Simulation summary

Task: estimate the DFT-PBEsol result for Zr₂InC MAX phase (ε_biax = -1% in the (0001) plane).
Answer: theoretical band gap E_g 0.00 eV

Task: estimate the DFT-PBE result for Na2CaZrO4 in P-1.
Answer: theoretical band gap E_g 4.28 eV

Task: estimate the HSE06@PBE result for GeSnO₂ in No. 11.
Answer: theoretical band gap E_g 0.80 eV

Q: What does DFT-PBEsol give for Cd2Hg2ZnTe5 in R3m (+1.5% biaxial strain in the (0001) plane) (remark: doubtful: so small a gap may close between the k-points)?
A: The theoretical band gap E_g is 0.08 eV.